DFT results

## trigonal Ru$_{2}$Co$_{4}$PtGe$_{2}$Si$_{2}$ [No. 156]
optB86b-vdW results
remark: doubtful: it includes the strain energy of another functional's geometry
energy of mixing from Ru2Co5Ge2Si2 and Ru2Pt5Ge2Si2 in the P3m1 structure: -32.64 meV/atom